Simulation summary

harmonic transition-state theory on RPBE//rev-vdW-DF2 gives the reaction Al(acac)(CH3)* → Al(CH3)* + acac* on Ru(10-15) (acac: acetylacetonate) (remark: the saddle is mainly another motion than the bond's breaking) a log10(kf/s⁻¹) at 200 °C of 6.6, a log10(kf/s⁻¹) at 300 °C of 8.0, a log10(kf/s⁻¹) at 400 °C of 9.0 and a lg(k_rev/s⁻¹) at 300 °C, site-normalised, unit coverages of 1.8.
harmonic transition-state theory on RPBE//rev-vdW-DF2 predicts that the reaction Mo((CH3)3CN)2(N(CH3)2)2* → Mo((CH3)3CN)(N(CH3)2)2* + (CH3)3CN* on Mo(110) precovered with 1.1 (CH3)3CN per nm² (cell cross-section 1.75 nm^2) (remark: an adsorbed state may be short-lived; only an estimate, as no saddle converged; may be too fast, as any rise to the separated fragments isn't counted; the reactant is unbound in this method, so this means little) has a log10(kf/s⁻¹) at 200 °C of 7.4, a log10(kf/s⁻¹) at 300 °C of 8.5 and a log10(kf/s⁻¹) at 400 °C of 9.2.
harmonic transition-state theory on RPBE//rev-vdW-DF2 gives the reaction Rh(chd)* + O* → Rh* + cyclo[CH(O)CHCH2CH2CHCH]* on Rh(211) (chd: 1,3-cyclohexadiene) (remark: the barrier may be too low, as DFT didn't follow the whole path) a log10 k_fwd (s⁻¹ per site, unit coverages) at 200 °C of -17.9, a log10 k_fwd (s⁻¹ per site, unit coverages) at 300 °C of -12.6, a log10 k_fwd (s⁻¹ per site, unit coverages) at 400 °C of -8.8 and a lg(k_rev/s⁻¹) at 300 °C, site-normalised, unit coverages of 1.4.
harmonic transition-state theory on rev-vdW-DF2 gives the reaction Ir(CH2CHCH2)* + O* → Ir* + CH2CH(CH2)O* on Ir(211) (remark: this method missed its lab check on barriers; the saddle is only one stage's, and another may be higher; DFT didn't follow the whole path) a log10 k_fwd (s⁻¹ per site, unit coverages) at 200 °C of -13.2, a log10 k_fwd (s⁻¹ per site, unit coverages) at 300 °C of -8.7, a log10 k_fwd (s⁻¹ per site, unit coverages) at 400 °C of -5.5 and a lg(k_rev/s⁻¹) at 300 °C, site-normalised, unit coverages of 3.5.